{"compound": "Ag8CuNi", "space_group": "Cmmm, No. 65", "method": "HSE12s", "volume [Å³ per atom]": 16.5}
{"compound": "lithium oxide", "space_group": "P4_2/mnm, No. 136", "system": "started as P42/mnm", "method": "RPA@r2SCAN", "remark": "doubtful: it includes the strain energy of another functional's geometry", "energy relative to the Fm-3m structure [meV/atom]": 71.18}
{"compound": "Ni3In2Sb", "space_group": "P6/mmm", "method": "MACE-MPA-0 (machine-learned potential)", "formation energy [eV per atom]": -0.17}
{"compound": "Sr3CaPt6Cu2", "space_group": "R3m, No. 160", "method": "r2SCAN+SOC", "remark": "doubtful: it includes the strain energy of another functional's geometry", "energy of mixing from Ca2Pt3Cu and Sr2Pt3Cu in the R-3m structure [meV/atom]": 4.886}
{"compound": "CN", "space_group": "Pnnm, No. 58", "system": "-0.5% uniaxial strain along [010]", "method": "B3LYP", "calculated band gap [eV]": 5.77}
{"compound": "Pd4Mo", "space_group": "R-3m, No. 166", "method": "optB86b-vdW", "volume [Å³ per atom]": 15.0}
{"compound": "PtCu3", "space_group": "Pm-3m, No. 221", "method": "BLYP", "volume [Å³ per atom]": 13.6}
{"compound": "In2S", "space_group": "Cmcm", "system": "-4.5% biaxial strain in the (001) plane", "method": "PET-OMat-S (machine-learned potential)", "lowest optical phonon at the zone centre (negative if imaginary) [cm⁻¹]": -42.03}
{"compound": "AgCdPO4", "space_group": "I-4, No. 82", "system": "on the lattice of NaCdPO4", "method": "WC", "calculated band gap [eV]": 1.29}
{"compound": "MgAg2GeS4", "space_group": "P-42m, No. 111", "method": "r2SCAN+D3(BJ)", "remark": "doubtful: it includes the strain energy of another functional's geometry", "formation energy [eV per atom]": -0.67}
{"compound": "barium oxide", "space_group": "P6_3/mmc, No. 194", "method": "TPSS", "volume [Å³ per atom]": 24.9}
{"compound": "KRh2P2", "space_group": "I4/mmm, No. 139", "method": "BEEF-vdW", "formation energy [eV per atom]": -0.73}
{"compound": "PdAg4Sn", "space_group": "C2/m, No. 12", "method": "MACE-MPA-0 (machine-learned potential)", "formation energy [eV per atom]": -0.10}
{"compound": "AuGaTe2", "space_group": "I-42d, No. 122", "system": "on the lattice of AgGaTe2", "method": "DFT-r2SCAN", "remark": "without LO-TO splitting", "highest zone-center phonon frequency [cm⁻¹]": 190}
{"compound": "Sc3BiAs4O16", "space_group": "P2, No. 3", "method": "GW (G0W0 from r2SCAN)", "calculated band gap [eV]": 5.61}
{"compound": "CuAg8", "space_group": "I4/mmm, No. 139", "method": "r2SCAN+rVV10", "volume [Å³ per atom]": 16.3}